- rock-salt tin monophosphide in Fm-3m: PBEsol + Boltzmann transport (remark: the same calculation in r2SCAN missed its lab check) phonon-limited electrical resistivity at 295 K 6.90 micro-ohm cm, phonon-limited electrical resistivity at 373 K 8.97 micro-ohm cm, phonon-limited electrical resistivity at 673 K 16.8 micro-ohm cm
- orthorhombic Sb2Se3 in Pnma, Er on Sb's site, on the 4c site with 6 Se neighbours at a mean 2.95 Å, with the pure elements as reservoirs: rev-vdW-DF2 with HSE06 band edges (remark: the guest's 4f shell is frozen; not checked against measurements) formation energy with the Fermi level at midgap -3.77 eV, q minimizing the formation energy E_f(q) at E_F = E_g/2 above the VBM 0.00 e
- gaseous ZrHCl, name: chlorohydridozirconium: CCSD(T)//ωB97X-D3(BJ) (remark: not checked against measurements) vertical ionization energy 7.27 eV, adiabatic ionization energy 7.02 eV, adiabatic electron affinity (AEA) 1.22 eV, E(neutral) − E(anion) at the anion's equilibrium geometry 1.30 eV
- polar orthorhombic HfO2 with Ce substituting for 3.12% of the cations, stress-free, one quasi-random Hf31CeO64 cell, uniform polarization reversal through the tetragonal structure: r2SCAN (remark: not checked against measurements) ΔE_sw (switching barrier) 77.6 meV per formula unit, end-point energy difference of the switching path (final minus initial) at fixed dopant arrangement -0.1 meV per formula unit, ferroelectric polarization P_s along c, half of the total reversal 2P_s 50.9 μC/cm2